| formula | symmetry | theory | result |
|---|---|---|---|
| Ba₄SrAl₆ | P6̄m2 | DFT (r2SCAN) | main component Vzz of the EFG tensor at Sr -1.74 ×10²¹ V/m²; electric field gradient asymmetry η at the strontium nucleus 0.00; modulus of the strontium nuclear quadrupole coupling e²Qq/h 12.9 MHz; highest ν_NQR(Sr) 2.14 MHz |
| BaCuInP₂ | C2/m | DFT (r2SCAN) | main component Vzz of the EFG tensor at Ba -10.5 ×10²¹ V/m²; electric field gradient asymmetry η at the barium nucleus 0.28; modulus of the barium nuclear quadrupole coupling e²Qq/h 60.1 MHz; highest ν_NQR(Ba) 30.4 MHz; main component Vzz of the EFG tensor at Cu 2.31 ×10²¹ V/m²; electric field gradient asymmetry η at the copper nucleus 0.02 |
| BaCu₅Si₂ | Immm | DFT (r2SCAN) | main component Vzz of the EFG tensor at Ba -11.1 ×10²¹ V/m²; electric field gradient asymmetry η at the barium nucleus 0.16; modulus of the barium nuclear quadrupole coupling e²Qq/h 63.4 MHz; highest ν_NQR(Ba) 31.8 MHz; main component Vzz of the EFG tensor at Si -1.10 ×10²¹ V/m²; electric field gradient asymmetry η at the silicon nucleus 0.17 |
| Ga₂(SO₄)(TeO₃)(OH)₂ | P2₁/m | r2SCAN+rVV10 | main component Vzz of the EFG tensor at Ga 1.45 ×10²¹ V/m²; electric field gradient asymmetry η at the gallium nucleus 0.48; modulus of the gallium nuclear quadrupole coupling e²Qq/h 5.98 MHz; highest ν_NQR(Ga) 3.10 MHz; main component Vzz of the EFG tensor at H 4.05 ×10²¹ V/m²; electric field gradient asymmetry η at the hydrogen nucleus 0.03 |
| FeCoB₂ | Pmn2₁ | DFT (r2SCAN) | main component Vzz of the EFG tensor at Fe -3.11 ×10²¹ V/m²; electric field gradient asymmetry η at the iron nucleus 0.56; main component Vzz of the EFG tensor at Co -2.29 ×10²¹ V/m²; electric field gradient asymmetry η at the cobalt nucleus 0.40; modulus of the cobalt nuclear quadrupole coupling e²Qq/h 23.2 MHz; highest ν_NQR(Co) 4.90 MHz |
| ZrTi₅Zn₆ | Immm | DFT (r2SCAN) | main component Vzz of the EFG tensor at Zr -1.61 ×10²¹ V/m²; electric field gradient asymmetry η at the zirconium nucleus 0.59; modulus of the zirconium nuclear quadrupole coupling e²Qq/h 6.84 MHz; highest ν_NQR(Zr) 1.94 MHz |
| Ca₂Zn₃Al | Cm | DFT (r2SCAN) | main component Vzz of the EFG tensor at Al 1.22 ×10²¹ V/m²; electric field gradient asymmetry η at the aluminum nucleus 0.23; modulus of the aluminum nuclear quadrupole coupling e²Qq/h 4.33 MHz; highest ν_NQR(Al) 1.28 MHz |
| MnFeRhGa | P4̄m2 | DFT (r2SCAN) | main component Vzz of the EFG tensor at Fe 6.26 ×10²¹ V/m²; electric field gradient asymmetry η at the iron nucleus 0.84; main component Vzz of the EFG tensor at Rh 3.85 ×10²¹ V/m²; electric field gradient asymmetry η at the rhodium nucleus 0.55 |
| ordered Ba₀.₆₂₅Sr₀.₁₂₅Ca₀.₂₅ | Pmc2₁ | DFT (r2SCAN) | main component Vzz of the EFG tensor at Sr 1.21 ×10²¹ V/m²; electric field gradient asymmetry η at the strontium nucleus 0.50; modulus of the strontium nuclear quadrupole coupling e²Qq/h 8.90 MHz; highest ν_NQR(Sr) 1.45 MHz |
| Rb₂Hg₂Te₂Se | C2/m | r2SCAN+rVV10 | main component Vzz of the EFG tensor at Rb 4.98 ×10²¹ V/m²; electric field gradient asymmetry η at the rubidium nucleus 0.13; modulus of the rubidium nuclear quadrupole coupling e²Qq/h 16.1 MHz; highest ν_NQR(Rb) 8.06 MHz; main component Vzz of the EFG tensor at Te 23.8 ×10²¹ V/m²; electric field gradient asymmetry η at the tellurium nucleus 0.72 |
| Ba3Cu2Zn2P4 | P-3m1 | DFT (r2SCAN) | main component Vzz of the EFG tensor at Cu 12.8 ×10²¹ V/m²; electric field gradient asymmetry η at the copper nucleus 0.00; modulus of the copper nuclear quadrupole coupling e²Qq/h 68.2 MHz; highest ν_NQR(Cu) 34.1 MHz; main component Vzz of the EFG tensor at Zn 0.37 ×10²¹ V/m²; electric field gradient asymmetry η at the zinc nucleus 0.00 |
| AgPtAsO₆ | P3̄1c | DFT (r2SCAN) | main component Vzz of the EFG tensor at Ag 0.88 ×10²¹ V/m²; electric field gradient asymmetry η at the silver nucleus 0.00; main component Vzz of the EFG tensor at As 3.29 ×10²¹ V/m²; electric field gradient asymmetry η at the arsenic nucleus 0.00; modulus of the arsenic nuclear quadrupole coupling e²Qq/h 24.8 MHz; highest ν_NQR(As) 12.4 MHz |
| Ti4Pd2Zn | R-3m | DFT (r2SCAN) | main component Vzz of the EFG tensor at Pd 1.61 ×10²¹ V/m²; electric field gradient asymmetry η at the palladium nucleus 0.00; modulus of the palladium nuclear quadrupole coupling e²Qq/h 25.7 MHz; highest ν_NQR(Pd) 7.71 MHz; main component Vzz of the EFG tensor at Zn -0.24 ×10²¹ V/m²; electric field gradient asymmetry η at the zinc nucleus 0.00 |
| Ca₂Pd₃Ga₅ | Ibam | DFT (r2SCAN) | main component Vzz of the EFG tensor at Ca 1.25 ×10²¹ V/m²; electric field gradient asymmetry η at the calcium nucleus 0.07; modulus of the calcium nuclear quadrupole coupling e²Qq/h 1.23 MHz; highest ν_NQR(Ca) 0.264 MHz |
| SrGdCuTeSe₂ | Cmcm | r2SCAN+rVV10 | main component Vzz of the EFG tensor at Sr -3.14 ×10²¹ V/m²; electric field gradient asymmetry η at the strontium nucleus 0.33; modulus of the strontium nuclear quadrupole coupling e²Qq/h 23.2 MHz; highest ν_NQR(Sr) 3.83 MHz; main component Vzz of the EFG tensor at Gd 3.51 ×10²¹ V/m²; electric field gradient asymmetry η at the gadolinium nucleus 0.86 |
| C₁₆H₁₄N₂O₁₀ | P1̄ | r2SCAN+rVV10 | main component Vzz of the EFG tensor at N -11.0 ×10²¹ V/m²; electric field gradient asymmetry η at the nitrogen nucleus 0.37; modulus of the nitrogen nuclear quadrupole coupling e²Qq/h 5.43 MHz; highest ν_NQR(N) 4.58 MHz |
| Rh₂NbIn | P4/mmm | DFT (r2SCAN) | main component Vzz of the EFG tensor at In -4.22 ×10²¹ V/m²; electric field gradient asymmetry η at the indium nucleus 0.00; modulus of the indium nuclear quadrupole coupling e²Qq/h 78.7 MHz; highest ν_NQR(In) 13.1 MHz |
| AgGe₂AsSe₆ | C2/c | r2SCAN+rVV10 | main component Vzz of the EFG tensor at Ag -14.1 ×10²¹ V/m²; electric field gradient asymmetry η at the silver nucleus 0.71; main component Vzz of the EFG tensor at Ge 4.21 ×10²¹ V/m²; electric field gradient asymmetry η at the germanium nucleus 0.25; modulus of the germanium nuclear quadrupole coupling e²Qq/h 20.0 MHz; highest ν_NQR(Ge) 3.31 MHz |
| KTlTe | Pnma | r2SCAN+rVV10 | main component Vzz of the EFG tensor at K -0.60 ×10²¹ V/m²; electric field gradient asymmetry η at the potassium nucleus 0.93; modulus of the potassium nuclear quadrupole coupling e²Qq/h 0.877 MHz; highest ν_NQR(K) 0.497 MHz; main component Vzz of the EFG tensor at Tl 12.1 ×10²¹ V/m²; electric field gradient asymmetry η at the thallium nucleus 0.68 |
| Hf₂CuAl | P4/mmm | DFT (r2SCAN) | main component Vzz of the EFG tensor at Hf 6.13 ×10²¹ V/m²; electric field gradient asymmetry η at the hafnium nucleus 0.00; modulus of the hafnium nuclear quadrupole coupling e²Qq/h 499 MHz; highest ν_NQR(Hf) 107 MHz; main component Vzz of the EFG tensor at Cu -0.94 ×10²¹ V/m²; electric field gradient asymmetry η at the copper nucleus 0.00 |
| Sc₃ZrSn₂N₂ | P3m1 | DFT (r2SCAN) | main component Vzz of the EFG tensor at Zr 2.43 ×10²¹ V/m²; electric field gradient asymmetry η at the zirconium nucleus 0.00; modulus of the zirconium nuclear quadrupole coupling e²Qq/h 10.4 MHz; highest ν_NQR(Zr) 3.11 MHz |
| Li₃YBi₂Se₆ | C2/m | DFT (r2SCAN) | main component Vzz of the EFG tensor at Y -0.24 ×10²¹ V/m²; electric field gradient asymmetry η at the yttrium nucleus 0.24; main component Vzz of the EFG tensor at Bi 1.11 ×10²¹ V/m²; electric field gradient asymmetry η at the bismuth nucleus 0.27; modulus of the bismuth nuclear quadrupole coupling e²Qq/h 11.3 MHz; highest ν_NQR(Bi) 1.87 MHz |
| Zn₄B₆O₁₃ | I4̄3m | DFT (r2SCAN) | main component Vzz of the EFG tensor at Zn -4.43 ×10²¹ V/m²; electric field gradient asymmetry η at the zinc nucleus 0.00; modulus of the zinc nuclear quadrupole coupling e²Qq/h 13.1 MHz; highest ν_NQR(Zn) 3.92 MHz; main component Vzz of the EFG tensor at B -0.148 ×10²¹ V/m²; electric field gradient asymmetry η at the boron nucleus 0.00 |
| CuTiS₂ | R3m | DFT (r2SCAN) | main component Vzz of the EFG tensor at Cu -4.20 ×10²¹ V/m²; electric field gradient asymmetry η at the copper nucleus 0.00; modulus of the copper nuclear quadrupole coupling e²Qq/h 22.3 MHz; highest ν_NQR(Cu) 11.2 MHz; main component Vzz of the EFG tensor at Ti -2.25 ×10²¹ V/m²; electric field gradient asymmetry η at the titanium nucleus 0.00 |